Computed values

crystal	case	theory	remark	result
bare rutile TiO2(110)	O atom (in OH; bonded to H, and to Ti of the surface) of the adsorbed product of the step H2O → OH* + H* (H2O dissociates at a bond to H), coverage 0.87 per nm²	r²SCAN+rVV10	the product may have lower forms	d(O–H) 0.96 Å; O–Ti(surf) bond length 1.81 Å; height relative to the topmost heavy atom of the surface before adsorption 0.8 Å
amorphous Al2O3 with 7.2 OH groups/nm²	surface O atom (bonded to H and 2 Al, and to Zr of the adsorbate; donating an H bond to O; 1.2 Å below the adsorbate-free surface's top heavy atom) beside intact adsorbed Zr(NMe2)4, adsorption density 0.45 nm⁻²	r²SCAN+rVV10	one small patch, and a learned potential made the glass; the surface is metastable, as it has a lower form; at best metastable, as a reacted form is lower	d(O–H) 1.00 Å; distance from O to its nearest bonded Al neighbour 1.91 Å; largest bonded O–Al distance 1.97 Å; O–Zr(ads) bond length 2.55 Å; H-bond distance between its own H and the accepting O atom 1.69 Å
hydroxylated monoclinic ZrO2(-111), with 4.5 bridging OH per nm²	surface O atom (bonded to H and Zr; accepting an H bond from O; 0.4 Å above the adsorbate-free surface's top heavy atom) beside intact adsorbed 1,3-dimethylimidazol-2-ylidene, coverage 0.75 per nm²	r²SCAN+rVV10	a bond of the surface opens	d(O–H) 0.96 Å; d(O–Zr) 2.06 Å; r(H···A) as hydrogen-bond acceptor from O–H 2.25 Å
hydroxylated wz-ZnO(0001) (5.6 μ-OH nm⁻²)	surface O atom (bonded to H and Zn; accepting an H bond from O; 0.6 Å above the adsorbate-free surface's top heavy atom; one of 2 alike) beside intact adsorbed H2O2, adsorption density 0.92 nm⁻²	r²SCAN+rVV10	the slab has an unscreened polarization field; at best metastable, as a reacted form is lower; a bond of the surface opens	d(O–H) 0.96 Å; d(O–Zn) 1.95 Å; r(H···A) as hydrogen-bond acceptor from O–H 1.37 Å
clean (111) surface of aluminum	O atom (bonded to H and C, and to Al of the surface) of intact adsorbed HCOOH, adsorption density 0.91 nm⁻²	r²SCAN+rVV10	-	d(O–H) 0.97 Å; d(O–C) 1.56 Å; O–Al(surf) bond length 1.92 Å; height relative to the topmost heavy atom of the surface before adsorption 2.0 Å